Computed values

HSE06 predicts that N_O–Hf_Ge in hexagonal GeO2 (charge state +1, total spin 1, approximate point group C1) (remark: such values missed their lab check; not corrected for spin contamination; values under 150 MHz may be the supercell's) has a spin-spin contribution to the zero-field splitting D of 52508 MHz and a magnitude of the transverse zero-field splitting from dipolar spin-spin coupling alone of 22 MHz.

r²SCAN on HSE06 geometries gives a Si_i center in 3C-SiC (space group F-43m) (3C structure, net charge +2, electron spin 1, approximate point group C3v) (remark: such values missed their lab check; the ground state is unsure; the cell is far too small for this state; not corrected for spin contamination; values under 150 MHz may be the supercell's) a spin-spin contribution to the zero-field splitting D of 11 MHz and a magnitude of the transverse zero-field splitting from dipolar spin-spin coupling alone of 0.00 MHz.